Crystal; Space group; Theory; Conduction-band effective mass [mₑ]
SnGa4Se7; Pc; PBEsol; 0.25